Compound  Space group  Functional  Density of states N(E) averaged over approximately E<sub>F</sub> ± 0.4 eV [states/eV per atom]
Ti-Ni-In compound TiNiIn  No. 194  PBEsol  0.766